Simulation summary

planar-constrained hexagonal h-Al0.75Sc0.25N doped with Hf on 6.25% of cation sites and charge-balanced by 2.08% cation vacancies (no applied stress, one SQS realization with cell contents Al32Sc12Hf3N48) was studied in r2SCAN+rVV10, where its effective coordination number of nitrogen equals 4.4 and its mean bond length around N equals 2.003 Å. Within HSE06 ΔSCF on r2SCAN geometries, germanium-site arsenic next to an oxygen vacancy in rutile germanium(IV) oxide (charge +1, atom: As with 5 O at 1.90 to 2.03 Å, part of the defect) (remark: such values missed their lab check) is found to have an As 3d core-level shift with respect to As_Ge in the +1 charge state of -1.42 eV. Within ωB97M(2)//PBE0-D3(BJ), the gas-phase reaction SI → S + I (remark: not checked against measurements; spin-orbit coupling is treated only roughly) is found to have a bond-breaking enthalpy at 298 K of 210.4 kJ mol⁻¹. Within ωB97M-V//ωB97X-D3(BJ), gaseous IrH2F⁺ (cation of: fluorodihydridoiridium) is found to have a ground-state multiplicity of 2. the reaction N2H4* → 2 NH2* on Rh(111) precovered with 7.9 NH per nm² (1.01 nm² cell) was studied in harmonic transition-state theory on RPBE//rev-vdW-DF2 (remark: the layer rearranges into a higher form than its reference, and a lower one may exist; the barrier may be too high, as the path starts above the reactants' lowest state), where its log₁₀(k_−1/s⁻¹), reverse step, per site with θ = 1 for each reacting adsorbate, T = 300 °C equals 4.8. Within r²SCAN, Ni solute diffusion in the bcc W lattice (remark: this method missed its lab check) is found to have an energy of Ni in the substitutional position above its ground-state configuration there of 0.00 eV, an energy difference between the substitutional Ni–vacancy pair on W sites and the most stable state of Ni there of 3.32 eV and a relative stability of the Ni interstitial/interstitialcy (energy above the lowest-energy Ni state there) of 5.70 eV. H interstitial in amorphous In-Ga-Zn-O (In:Ga:Zn = 10:1:1) (averaged over samples) was studied in HISS (remark: a learned potential made the glass; not checked against measurements; some of its traps are shallow in r2SCAN, and may ionise in a larger cell), where its energy of the conduction band minimum relative to the (+1/-1) transition level, between each charge state's most favourable site equals -0.84 eV. The etch step (*Si)3Si(OH) + H2O(g) → (*Si)2Si(OH)2 + *SiH (H2O breaking the Si-Si back bond) on (111) surface of silicon with every outermost atom terminated by a single hydrogen atom (supercell cross-section 1.15 nm²) was studied in transition-state theory on HSE06-D3(BJ)//r2SCAN+rVV10 with a ωB97M-V cluster correction (remark: r2SCAN+rVV10 missed its lab check on barriers), where its log10 of the forward rate per vacant site (s⁻¹) from the gas at a reactant partial pressure of 1 Torr and 25 °C equals -25.0, its log10 of the forward rate per vacant site (s⁻¹) from the gas at a reactant partial pressure of 1 Torr and 250 °C equals -13.4, its log10 of the forward rate per vacant site (s⁻¹) from the gas at a reactant partial pressure of 1 Torr and 600 °C equals -7.2, its log10 of the forward rate constant (s⁻¹) at 25 °C, starting from the adsorbed reactant equals -20.9, its log10 of the forward rate constant (s⁻¹) at 250 °C, starting from the adsorbed reactant equals -6.9 and its log10 of the forward rate constant (s⁻¹) at 600 °C, starting from the adsorbed reactant equals 0.5. the 3C polytype of SiC (F-43m) in which aluminum substitutes for 1.56% of the carbon atoms (7.6×10²⁰ dopants per cm³) (neutral dopants on a regular lattice, r2SCAN cell of the dopant-free crystal, SOC off) was studied in TASK on r2SCAN geometries (remark: not checked against measurements), where its shift upon doping of the lowest component of the split minority-spin CBM equals -0.056 eV, its minority-spin CB edge spectral weight in the lowest split component equals 31 %, its energy of the second-lowest minority-spin CBM-derived level relative to the undoped CBM equals 0.047 eV and its 2nd-lowest Ec sublevel spectral weight (minority spin) equals 66 %. Within r²SCAN, a Zn atom (bonded to 4 O and 1 H; to 5 O without the defect; 1.70 Å from the defect) at interstitial H (charge -1; as H on metal; nearest metals Ga at 1.7 Å, Zn at 1.7 Å, Zn at 2.8 Å, Ga at 3.1 Å and Zn at 3.2 Å) in amorphous form of InGaZnO4 (remark: not checked against measurements; a learned potential made the glass; usually not the lowest form at this charge; without the cell's charged background, about 0.2 eV higher per unit of positive charge; with the core hole its sign may differ) is found to have an initial-state contribution to the Zn 1s binding energy shift from the average over Zn atoms in the defect-free film of 0.08 eV and a Zn 1s binding energy shift without final-state effects, relative to the same atom in the absence of the defect of 0.00 eV. A surface Ru atom (bonded to 6 Al and 4 Ru, and to 2 C of the adsorbate; 0.2 Å above the adsorbate-free surface's top heavy atom; one of 2 alike) beside reacted Mo(CO)6 (split into C5MoO5 (on Al and Ru) and CO (on Al and Ru)) on clean RuAl(110) slab (areal coverage of 1.00 per square nanometer) was studied in RPBE ΔSCF on r2SCAN+rVV10 geometries (remark: its lab check passed, but had no case like this; its calibration, in a metal, may not carry over; other products may be lower), where its Ru 3d5/2 core-electron binding energy (CEBE) from EF on a scale anchored to one measured line equals 279.13 eV. the gas-phase dissociative ionization e⁻ + AlMe3(NHMe2) → AlMe3⁺ + HNMe2 + 2 e⁻ was studied in B2GP-PLYP-D3(BJ)//ωB97X-D3(BJ) (remark: not checked against measurements), where its thermochemical threshold Eth(0 K) equals 10.03 eV. a slab model of the monoclinic Hf0.5Zr0.5O2 (-111) surface (P21/c, free-standing, 6 cation layers) (Hf and Zr in alternate planes, bare, doped with 2 Gd for Hf and 1 O vacancy per 44 Å² cell, dopants in the outermost cation layer) was studied in r2SCAN+rVV10 (remark: not checked against measurements), where its ΔE_sol (host + bixbyite Gd2O3 → doped host + monoclinic HfO2) equals -0.427 eV per Gd and its vacuum-level step change ΔΔE_vac (doped minus undoped, dopant side minus opposite side) equals -1.16 eV. Within ωB97M-V//ωB97X-D3(BJ), the RhI⁻ + I dissociation channel of electron attachment to an isolated RhI2 molecule (remark: not checked against measurements; a ground state's spin is unsure) is found to have a thermochemical threshold Eth(0 K) of 0.08 eV. Within r2SCAN+rVV10, a gain peak (mostly the scissor of NH2 bonded to Hf and N) in the infrared difference spectrum (after less before, reacting groups only, field normal to the surface, 20 cm-1 line width) of the step O-HfCl3* + N2H4 → O-HfCl2(NHNH2)* + HCl (earlier: HfCl4 binds at O-H and loses Cl as HCl) on hydroxylated α-cristobalite SiO2(101) (single silanols, 4.9 OH/nm²) (supercell cross-section 1.6 nm²) (remark: such values missed their lab check in r2SCAN+rVV10; the product may have lower forms) is found to have a harmonic frequency of 1631 1/cm. the second transition state in the aqueous cleavage of the Hf-N bond of Hf(OH)3-NH2 (a cluster model of the oxidised surface of a nitride of Hf) by HF with H3O⁺ (3 further explicit waters, etchant at 1 mol/L, its parts already together, a path on which the metal first binds the new group; at this point: Hf-N breaks) was studied in ωB97M-V/SMD//B3LYP-D4, where its WBI(Hf–N_leaving) equals 0.08, its IAO-derived charge of the hafnium center equals 1.84 e and its IAO-derived partial atomic charge on the N being displaced equals -0.84 e. Within HSE06, oxygen-site arsenic in wurtzite beryllium monoxide (P63mc) (μi = μi(pure element) for every species) (remark: not checked against measurements) is found to have a formation energy with the Fermi level at midgap of 12.31 eV, a favoured charge state with the Fermi energy at the middle of the band gap of -1 e, a formation energy at the VBM for charge state +3 of 3.75 eV, a formation energy at the VBM for charge state +2 of 5.94 eV, a formation energy at the VBM for charge state +1 of 8.83 eV and a formation energy at the VBM for charge state 0 of 12.46 eV. Within r2SCAN with semicore states, a Ga atom (bonded to 5 O at 1.86 to 2.11 Å) in a-GaZnO (Ga:Zn = 1:1) (quenched, defect-free, sample ID 2) (remark: such values missed their lab check; a learned potential made the glass) is found to have a ⁷¹Ga QCC (C_Q) of -16.4 MHz. gaseous P(OMe)2 (name: dimethoxophosphorus) was studied in ωB97X-D3(BJ), where its center–ligand internuclear distance R(P–O) equals 1.630 Å and its O–P–O angle equals 104 degrees. the gas-phase ion-pair formation e⁻ + TaH2 → TaH⁺ + H⁻ + e⁻ was studied in B2GP-PLYP-D3(BJ)//ωB97X-D3(BJ) (remark: not checked against measurements; a ground state's spin is unsure), where its thermochemical threshold Eth(0 K) equals 9.41 eV. Within r²SCAN, Zr at the bcc Mo Σ5 (310)[001] symmetric tilt GB (substitutional at a Mo site 1.2 Å from the GB plane, one solute per 0.78 nm²) (remark: this method missed its lab check) is found to have an E_seg relative to a substitutional site in bulk Mo (negative if bound) of -0.11 eV. the gas-phase conversion of GaF3 to Ga(SiH3)F2 via silylation by SiH4 with release of HF was studied in transition-state theory with Eckart tunneling on PW6B95-D3(BJ)//ωB97X-D3(BJ) (remark: not checked against measurements), where its log₁₀ of the second-order rate constant (cm³ molecule⁻¹ s⁻¹) in the infinite-pressure limit at 100 °C equals -27.5, its log₁₀ of the second-order rate constant (cm³ molecule⁻¹ s⁻¹) in the infinite-pressure limit at 200 °C equals -24.4, its log₁₀ of the second-order rate constant (cm³ molecule⁻¹ s⁻¹) in the infinite-pressure limit at 300 °C equals -22.2 and its log₁₀ of the second-order rate constant (cm³ molecule⁻¹ s⁻¹) in the infinite-pressure limit at 400 °C equals -20.6. the gas-phase reaction Te(OEt)2 + H2O → Te(OH)(OEt) + EtOH was studied in r2SCAN-D4//PBE0-D3(BJ) (remark: not checked against measurements; the barrier from the reactants' complex may be much higher), where its Δ‡H (one step, 298 K, from separated reactants) equals 38.5 kJ mol⁻¹. An iron interstitial defect in monoclinic hafnium(IV) oxide (P21/c) (charge 0, spin 1, about C1 symmetry, nucleus: Hf with 7 O at 2.09 to 2.25 Å and 1 Fe at 2.62 Å, 2.62 Å from the atom with the most spin) was studied in r2SCAN on HSE06 geometries (remark: hardly checked against measurements for such a metal; the orbital term is left out, and may be large; the isotropic part lacks core polarization), where its ¹⁷⁷Hf Fermi contact hyperfine interaction equals -9.97 MHz and its axial hyperfine constant b of hafnium-177 with A∥ = a + 2b equals -1.15 MHz. Bis(ethylcyclopentadienyl)ruthenium adsorbed on a full inhibitor layer of (dimethylamino)trimethylsilane (bound by SiMe3(NMe2) + H* → SiC3H9* + C2H7N; 3.0 per nm²), less one molecule per cell, on hydroxylated m-ZrO2(-111) with 4.5 bridging OH/nm² (A = 1.33 nm², P = 10 Pa) was studied in transition-state theory on optB88-vdW//r2SCAN+rVV10 (remark: not checked against measurements; with estimated vibrations), where its base-10 logarithm of the equilibrium fractional coverage of the intact adsorbate at 250 °C, without reactions equals -3.6. The reaction N-H* + MoO2Br2 → N-MoO2Br* + HBr at a full inhibitor layer of acetylacetone (enol) (bound by Hacac + NH2* → C5H7O2* + NH3; 3.4 per nm²) on amorphous Si3N4 surface with 4.3 NH2 nm⁻² and 4.3 NH nm⁻² (A = 1.16 nm², P = 10 Pa) was studied in transition-state theory on r2SCAN+rVV10 (remark: not checked against measurements; a higher saddle may lie on the way; an unconfirmed saddle; its edge-sharing tetrahedra may be unusually reactive; one patch of a glass that a learned potential made; other bonds change too; the slab has a lower form; with estimated vibrations), where its lg(k_rev/s⁻¹), T = 400 °C equals 4.0. Within r²SCAN, slip by 1/2[1-11] on the (110) plane in cubic AlIr (Pm-3m) (normal strain of +3% across the plane (positive = tensile), σ⊥ held at the resulting value and its work included) (remark: not checked against measurements; the energy rises all the way to the end) is found to have an unstable stacking fault energy γ_usf with relaxation only normal to the slip plane of 1014 mJ/m² and a fraction of the full slip at which the generalized stacking fault energy peaks, relaxed only along the normal of 1. Within ωB97M-V//r2SCAN+rVV10, the reaction Ge-H* + PH3 → Ge-PH2* + H2 on H/Si0.5Ge0.5(100)-(2×1) (two H per dimer, one on each atom) (simulation cell cross-section 1.22 nm²) (remark: r2SCAN+rVV10 missed its lab check on barriers; one random arrangement of the alloy) is found to have an ETS − EIS, with the adsorbed state as initial state (IS) of 2.66 eV and a transition-state energy relative to the separated reactants of 2.36 eV. Within vdW-DF2, NH2 adsorbed on a bare NiAl(110) slab (molecularly adsorbed at 1.08 per nm²) (remark: the same calculation in r2SCAN+rVV10 missed its lab check) is found to have an adsorption energy E_ads (negative = exothermic) of -2.63 eV. Within transition-state theory with Eckart tunneling on PBE0-D3(BJ)//ωB97X-D3(BJ), the gas-phase protolysis TaCl5 + HI → TaCl4I + HCl (remark: the same calculation in ωB97M-V missed its lab check on rates) is found to have a log₁₀ of the second-order rate constant (cm³ molecule⁻¹ s⁻¹) in the infinite-pressure limit at 100 °C of -15.6, a log₁₀ of the second-order rate constant (cm³ molecule⁻¹ s⁻¹) in the infinite-pressure limit at 200 °C of -15.1, a log₁₀ of the second-order rate constant (cm³ molecule⁻¹ s⁻¹) in the infinite-pressure limit at 300 °C of -14.7 and a log₁₀ of the second-order rate constant (cm³ molecule⁻¹ s⁻¹) in the infinite-pressure limit at 400 °C of -14.4. Within HSE06-D3//r2SCAN+rVV10, Zr(NMe2)4 adsorbed on bare α-Al2O3(0001) (molecularly adsorbed at 0.73 per nm²) (remark: not checked against measurements) is found to have an adsorption energy E_ads (negative = exothermic) of -6.64 eV. Within r2SCAN+rVV10, titanium-doped Hf0.5Zr0.5O2, antipolar orthorhombic phase (Pbca), dopant concentration 6.25% of cation sites (0% biaxial strain relative to the polar phase's (001) plane, lowest-energy orientation for this phase, one Hf15Zr15Ti2O64 SQS cell) (remark: not checked against measurements) is found to have an energy above the polar Pca2_1 film of -12.2 meV per formula unit.